Calculated properties

compound	space group	system	method	remark	result
cubic TiN	#225	close-packed step with a square microfacet (A-step) on the Ti termination of the (111) surface, unreconstructed, one layer high, from the vicinal (335) surface with terraces 9.5 Å wide, lowest-energy edge termination in PBEsol at midway chemical potentials, whose least coordinated atom is N with 3 neighbours, with 1.3 more N atoms per period than the crystal and its terraces would have	LDA on rescaled PBEsol geometries	the same calculation in r2SCAN+rVV10 missed its lab check; the unreconstructed terrace may be unstable against steps	E$_{step}$ per period (μ halfway between the pure-element limits) -651 meV; ledge energy per unit length at the centre of the chemical potential window set by the pure elements -220.3 meV/Å; step energy per repeat unit under Ti-rich conditions (Δμ_Ti = 0 relative to elemental Ti) 2253 meV; step energy per repeat unit under N-rich conditions (Δμ_N = 0 relative to elemental N) -3556 meV
cubic W	#229	step edge parallel to [$\bar{1}$11] between (211) terraces, unreconstructed, one layer high, from the vicinal (312) surface with terraces 6.7 Å wide	r2SCAN+rVV10 on rescaled PBEsol geometries	this method missed its lab check	E$_{step}$ per period along the step 184 meV; ledge energy per unit length 67.0 meV/Å
Ir	Fm-3m	step along [1-12] on the (110) surface, unreconstructed, one layer high, from the vicinal (7 5 -1) surface with terraces 6.6 Å wide	RPBE on rescaled PBEsol geometries	the same calculation in r2SCAN+rVV10 missed its lab check	E$_{step}$ per period along the step 202 meV; ledge energy per unit length 42.5 meV/Å